First-principles data

Formula, Space group, System, Method, Result, measured
B-tantala, C2/c, -, HSE, theoretical bandgap energy 4.74 eV, Ta2O5 (phase not stated): band gap 3.9 eV
Cu6TaNbS8, P-4m2, -, HSE, theoretical band gap in the presence of spin-orbit coupling 2.70 eV; volumetric mass density 4.38 g/cm³; formation energy ΔEcp relative to the most competing phases 0 meV per atom, -
WF4 (tungsten tetrafluoride), Fmmm, -, r2SCAN+U, cell volume per atom 12.9 Å³ per atom, -
Cs2PbMnCl6, Fm-3m, -, r2SCAN+U, cell volume per atom 31.2 Å³ per atom, -
Ca2YNbO6, P2_1/c, -, GGA-PBE, volumetric mass density 4.46 g/cm³; formation energy ΔEcp relative to the most competing phases 14 meV per atom; E_coh 6.48 eV/atom, -
CdCoS2, P3m1, -, r²SCAN, net magnetization after relaxing the spin orientations 0.00 T; net magnetic moment per magnetic atom with unconstrained spin directions 0.00 μ_B, -
KFeS2, C2/c, -, r²SCAN, bulk modulus B 21 GPa, -
YPtGa2, Cmcm, -, r²SCAN, net spin moment 0.00 μB per atom, -
B6Se, Pmna, -, r2SCAN+rVV10, volumetric mass density 3.60 g/cm³; formation energy ΔEcp relative to the most competing phases -97 meV per atom; E_coh 5.98 eV/atom, -
AlHSe, Pnnm, -, r2SCAN+rVV10, cell volume per atom 18.8 Å³ per atom, -
MnP-type vanadium monosulfide, -, without spin polarization, r2SCAN+D4, volumetric mass density 5.16 g/cm³; electronic density of states at the Fermi level N(EF) 0.888 per eV per atom, "VS (hexagonal, P63/mmc): density 4.89 g/cm³ (theoretical density)"
SmCu2In, Fm-3m, -, r²SCAN, volumetric mass density 8.78 g/cm³; formation energy ΔEcp relative to the most competing phases 24 meV per atom; electronic density of states at the Fermi level N(EF) 0.32 per eV per atom, -